Simulation summary

compound; system; functional; remark; vertical transition level εv(0 → -1) above the monolayer WSe2 valence band maximum [eV]; E(q = -1, geometry of q = 0) − E(q = -1, relaxed geometry) [eV]; vertical transition level εv(-1 → 0) above the monolayer WSe2 valence band maximum [eV]; E(q = 0, geometry of q = -1) − E(q = 0, relaxed geometry) [eV]; configuration coordinate displacement ΔQ for the 0/-1 transition [amu^½ Å]
interstitial hydrogen near the interface of hexagonal BN on single-layer WSe2; 0.5 Å into the monolayer WSe2 from interface 2, bonded to 1 N at charge +1, bonded to 1 B at charge -1; HSE06+D3(BJ); "one site in one model; a metastable level; includes a wider rearrangement of the stack; not converged with the cell's size; this method missed its lab check; includes rebonding"; 1.43; 0.46; 0.16; 0.82; 3.2